Compound, System, Method, Remark, Result
amorphous WO3 with 4.1 OH per nm² (a model of tungsten's native oxide), "MoO2Cl2 adsorbed on a full inhibitor layer of (dimethylamino)trimethylsilane (bound by SiMe3(NMe2) + H* → SiC3H9* + C2H7N; 2.7 per nm²), less one molecule per cell,, 1.46 nm² cell", r2SCAN+rVV10, one patch of a glass that a learned potential made, "d_min(Mo_molecule–O_surface) 2.40 Å; Δz of the precursor's Mo from the undisturbed layer's top heavy atom, positive above it 0.1 Å; adsorbate net charge from Bader analysis -0.03 e"
hydroxylated m-ZrO2(-111) surface (4.5 bridging OH/nm²), "MoO2Cl2 adsorbed on a full inhibitor layer of butanethiol (bound by BuSH + OH* → C4H9S* + H2O; 3.0 per nm²), less one molecule per cell,, 1.33 nm² surface unit cell", r2SCAN+rVV10, -, "d_min(Mo_molecule–O_surface) 2.22 Å; d_min(Cl_molecule–Zr_surface) 2.69 Å; shortest distance from the molecule's Mo to an inhibitor's S 2.46 Å; Δz of the precursor's Mo from the undisturbed layer's top heavy atom, positive above it -2.9 Å; adsorbate net charge from Bader analysis -0.38 e"
α-cristobalite SiO2(101) surface with 4.9 Si-H groups per nm², "MoCl5 adsorbed, 1.63 nm² surface unit cell", r2SCAN+rVV10, -, d_min(Mo_molecule–O_surface) 3.57 Å; largest Mo-Cl bond stretch on adsorption 4 %; adsorbate net charge from Bader analysis -0.01 e
a-Ta2O5 with an OH site density of 4.7 sites/nm², "MoOCl4 adsorbed, 1.27 nm² surface unit cell", r2SCAN+rVV10, includes a surface proton's move; one patch of a glass that a learned potential made; the slab has a lower form, d_min(Mo_molecule–O_surface) 2.03 Å; d_min(Cl_molecule–H_surface) 2.07 Å; largest Mo-Cl bond stretch on adsorption 9 %; adsorbate net charge from Bader analysis -0.17 e